Formula  Space group  Method  in-plane effective electron mass m*e,∥ [m₀]  Density-of-states mass of conduction electrons [m₀]  CB effective density of states at room temperature [cm^-3]  Energy separation to the next conduction band [eV]  Hole eff. mass [m₀]  Hole effective mass parallel to the layers [m₀]
Pb5SnBr12  C2/m  r2SCAN+rVV10  0.34  0.58  1.1e+19  0.06  4.3  3.2
LiBNH5  Pbca  r2SCAN+rVV10  0.63  0.60  1.2e+19  0.63  2.6  1.9